crystal & case & theory & remark & BE(Co 2p3/2) relative to the Fermi edge with single-line experimental calibration [eV] \\
\hline
clean Co(0001) & surface Co atom (bonded to H and 9 Co, and to Si of the adsorbate; 0.1 Å above the adsorbate-free surface's top heavy atom; one of 3 alike) beside the adsorbed product of the step SiH3* → SiH2* + H* (earlier: SiH4 dissociates at its bond to H), coverage 1.19 per nm² & r²SCAN ΔSCF on r²SCAN+rVV10 geometries & its lab check passed, but had no case like this; its calibration, in a metal, may not carry over; the product may have lower forms; about the mean of a spin-split line & 778.43 \\